formula; space group; system; method; result
wurtzite ZnPo; -; -; HSE06; "theoretical direct gap E_g,dir 0.426 eV; harmonic mean of the directional hole effective masses 0.076 m₀; shear modulus (VRH average) 18.64 GPa; aggregate Young's modulus Y (VRH) 48.44 GPa; energy relative to zinc blende 7.58 meV atom⁻¹; Hill-averaged Poisson ratio 0.299"
WGaP; C2, no. 5; +4.5% biaxial strain in the (001) plane, other dimensions held; r2SCAN; "average nearest-neighbor distance 2.512 angstrom; shortest P–neighbor distance in the first coordination shell 2.453 angstrom; d_max from P to its first coordination shell 3.246 angstrom"
Pb3Au2Zn2P4; P-3m1, no. 164; +1.2% shear strain between [11-20] and [0001]; HSE06; DOS near E_F (about ±0.4 eV) 0.146 states/eV per atom
Co3N; P6322; -; PBEsol; "DOS near E_F (about ±0.2 eV) 1.214 states/eV per atom; spin polarisation of the electronic states near the Fermi level -42.70 %; maximum site-projected spin moment 0.842 Bohr magnetons; spin-orbit-induced magnetic anisotropy energy (positive for an easy axis) 0.065 meV atom⁻¹; MAE per unit volume (positive for easy-axis anisotropy) 1.130 MJ/m³; orbital moment of the most magnetic element 0.028 Bohr magnetons"